1. Ca4VO5 [R-3m]: DFT-r2SCAN mass per unit volume 3.77 g/cm³, energy above the convex hull of competing phases 30 meV per atom, atomisation energy per atom 5.72 eV/atom
2. RbMoO2F3 [Imma]: r2SCAN+rVV10 mass per unit volume 3.94 g/cm³, energy above the convex hull of competing phases -10 meV per atom, atomisation energy per atom 4.88 eV/atom
3. orthorhombic C1 Ca2 F4 O2 [Cmc21]: DFT-PBE mass per unit volume 2.31 g/cm³, energy above the convex hull of competing phases 57 meV per atom, atomisation energy per atom 5.51 eV/atom
4. orthorhombic Al1 Ga1 Te3 [Pcca]: r2SCAN+rVV10 mass per unit volume 4.80 g/cm³, energy above the convex hull of competing phases 32 meV per atom, atomisation energy per atom 3.28 eV/atom